Simulation summary

formula, system, theory, remark, harmonic vibrational frequency [cm-1]
otherwise H-covered Si(001)-2×1, "gain peak (mostly the symmetric stretch of H bonded to B and Si) in the infrared difference spectrum (after less before, reacting groups only, field normal to the surface, 20 cm-1 line width) of the step B2H6(g) → BH3* + BH3(g) (at the two atoms of one dimer (bare Si and bare Ge)), 2.4 nm² cell", r²SCAN+rVV10, the product may have lower forms, 1719